{"formula": "Ag2ZnCl4", "sg": "I-4", "xc": "DFT-LDA", "mean atomic volume [Å3/atom]": 22.6}
{"formula": "Al3GaPAs2Sb", "sg": "P1", "xc": "GFN1-xTB (tight binding)", "B0 [GPa]": 65}
{"formula": "In3GaP3As", "sg": "Amm2", "xc": "DFT-LDA", "remark": "doubtful: it includes the strain energy of another functional's geometry", "enthalpy of formation [eV/atom]": -0.24}
{"formula": "ordered Zr1.5Ti0.5N", "sg": "Amm2", "xc": "HSE06 hybrid DFT", "enthalpy of formation [eV/atom]": -1.33}
{"formula": "BaTeF6", "sg": "C2/m", "xc": "DFT (PBEsol)", "⟨dNN⟩ (Ba site, 6-fold coordination) [Å]": 2.568}
{"formula": "CdSbCl", "sg": "P21/m", "xc": "r²SCAN+D3(BJ)", "remark": "doubtful: it relaxed to a cell whose proportions differ from the given one's by over 8%", "harmonic mean of the directional hole effective masses [m0]": 0.390, "shear modulus (VRH average) [GPa]": 14.23, "VRH Young's modulus [GPa]": 37.04, "isotropic Poisson ratio (VRH)": 0.302}
{"formula": "vacancy-ordered double perovskite Cs2SnBr6", "sg": "Fm-3m", "xc": "PBEsol+D3(BJ)-ATM", "remark": "doubtful", "one-third of the trace of the high-frequency dielectric tensor": 4.014, "long-wavelength refractive index n∞ averaged over polarisation directions": 2.003}
{"formula": "Sc2RuIn", "sg": "P4/mmm", "xc": "r2SCAN meta-GGA", "remark": "doubtful", "average electron speed at the Fermi level [10⁵ m/s]": 6.031}
{"formula": "Zn6TiO8", "sg": "Fm-3m", "xc": "r2SCAN meta-GGA", "lowest Γ-point phonon frequency excluding acoustic modes (imaginary reported as negative) [1/cm]": 65.25, "one-third of the trace of the high-frequency dielectric tensor": 4.707, "long-wavelength refractive index n∞ averaged over polarisation directions": 2.170, "linear birefringence (e-ray index minus o-ray index)": 0.000}
{"formula": "SrLiAuGeS2Se2", "sg": "P1", "xc": "HSE06 hybrid DFT", "enthalpy of formation [eV/atom]": -1.01}
{"formula": "LaSiGe", "sg": "P6/mmm", "xc": "MS2", "electronic DOS in a window of about ±0.2 eV centered on the Fermi energy [states/eV per atom]": 0.719}
{"formula": "LuAlB2O6", "sg": "R-3", "xc": "MACE-MPA-0 (machine-learned potential)", "lowest Γ-point phonon frequency excluding acoustic modes (imaginary reported as negative) [1/cm]": 136.8}
{"formula": "ordered GaAs0.4Sb0.6", "sg": "Imm2", "xc": "DFT (PBEsol)", "mean atomic volume [Å3/atom]": 26.1}
{"formula": "Ra2ZnTeO6", "sg": "Fm-3m", "xc": "DFT-LDA", "lowest Γ-point phonon frequency excluding acoustic modes (imaginary reported as negative) [1/cm]": 105.3}
{"formula": "YTi2Rh3", "sg": "P4/mmm", "case": "using the YHf2Rh3 cell parameters", "xc": "DFT-LDA", "electronic DOS in a window of about ±0.2 eV centered on the Fermi energy [states/eV per atom]": 0.946}
{"formula": "In3AlAs2Sb2", "sg": "P3m1", "xc": "DFT (PBEsol)", "shear modulus (VRH average) [GPa]": 22.86, "VRH Young's modulus [GPa]": 59.54, "elastic stiffness coefficient c11 [GPa]": 81.15, "elastic stiffness coefficient c12 [GPa]": 36.88, "elastic stiffness coefficient c13 [GPa]": 28.47, "elastic stiffness coefficient c33 [GPa]": 102.0}
{"formula": "Zr6BSi2", "sg": "P-62m", "case": "using the Ti6BSi2 cell parameters", "xc": "OFR2", "computed band gap Eg [eV]": 0.00}
{"formula": "Hf2TiN", "sg": "Immm", "xc": "r2SCAN meta-GGA", "mean atomic volume [Å3/atom]": 16.2}
{"formula": "Ba2AlBiO6", "sg": "Fm-3m", "xc": "B1WC", "mean atomic volume [Å3/atom]": 13.0}
{"formula": "TiIrCu", "sg": "Cmcm", "case": "external pressure of 2.5 GPa", "xc": "DFT (PBEsol)", "lattice constant a [Å]": 2.967, "b-axis length [Å]": 13.04, "unit cell dimension c [Å]": 4.207, "D_calc [g/cm^3]": 12.38, "nearest-neighbor distance averaged over all atoms [Å]": 2.588, "minimum first-shell distance around Cu [Å]": 2.585}
{"formula": "TaPt2Ag", "sg": "I4/mmm", "case": "using the HfPt2Ag cell parameters", "xc": "LDA (VWN)", "electronic DOS in a window of about ±0.2 eV centered on the Fermi energy [states/eV per atom]": 0.617, "average electron speed at the Fermi level [10⁵ m/s]": 2.572}
{"formula": "CsKIn2Cl6", "sg": "R3", "xc": "MS0", "CBM effective mass [m0]": 0.49}
{"formula": "Na2Li3InO4", "sg": "C2", "xc": "HSE06 hybrid DFT", "enthalpy of formation [eV/atom]": -1.54}
{"formula": "ScTaO4", "sg": "I41/amd", "xc": "HSE06 hybrid DFT", "computed band gap Eg [eV]": 5.62}